{"compound": "tetragonal Co4Fe3Ge", "space_group": "#123", "method": "r²SCAN", "maximum on-site magnetic moment [μ_B]": 3.15, "magnetization [T]": 1.99, "absolute value of the spin polarization at E_F [%]": 28, "FM stabilisation energy against the most favourable competing order [meV per magnetic atom]": 191}
{"compound": "LaFeN2", "space_group": "I-42d", "method": "r²SCAN", "maximum on-site magnetic moment [μ_B]": 3.22, "magnetization [T]": 0.00, "FM stabilisation energy against the most favourable competing order [meV per magnetic atom]": -491}
{"compound": "NaLiCuOF2", "space_group": "P1", "method": "r²SCAN", "maximum on-site magnetic moment [μ_B]": 0.63}
{"compound": "NiAuS2", "space_group": "R-3m", "method": "r²SCAN", "maximum on-site magnetic moment [μ_B]": 0.81, "magnetization [T]": 0.00, "absolute value of the spin polarization at E_F [%]": 0.00, "FM stabilisation energy against the most favourable competing order [meV per magnetic atom]": -8}